DFT results

[DFT-r2SCAN] MnFeSb (space group #62): shortest Fe–Fe distance = 2.46 Å, closest Mn–Fe contact distance = 2.61 Å, closest Fe–Sb contact distance = 2.65 Å